{"compound": "CuInP2S6-type monolayer of CuGaP2Se6 in its polar form", "system": "the polar form is taken with its dipole pointing up, doped by two symmetric gates, carriers at 300 K, atoms held fixed", "method": "r2SCAN+rVV10", "remark": "not checked against measurements; rough if the carriers fill a light pocket", "E_F − E_VBM at a hole doping of 10×10¹³ cm⁻² [meV]": -92, "E_F − E_VBM at a hole doping of 3×10¹³ cm⁻² [meV]": -23, "E_F − E_VBM at a hole doping of 1×10¹³ cm⁻² [meV]": 12, "Fermi level (CBM set to zero) when doped with 1×10¹³ electrons per square centimetre [meV]": 121, "Fermi level (CBM set to zero) when doped with 3×10¹³ electrons per square centimetre [meV]": 303}